Calculated properties

Q: What does r2SCAN give for rhombohedral Ga₃B₂NAs₄ [R3m, No. 160] (using the Ga₃B₂NP₄ cell parameters) (remark: doubtful: the result may have an error that comes from the set-up or the analysis)?
A: The average distance from the As site to its first coordination shell is 2.095 angstrom.

Q: What does r2SCAN give for monoclinic Rb₂CAs₂ [C2/m, No. 12]?
A: The average distance from the As site to its first coordination shell is 1.761 angstrom.

Q: What does r2SCAN give for Sr2CAs2BrI [Cm]?
A: The average distance from the As site to its first coordination shell is 1.756 angstrom.

Q: What does r2SCAN give for monoclinic AsO₂ [C2/c, No. 15]?
A: The average distance from the As site to its first coordination shell is 1.883 angstrom.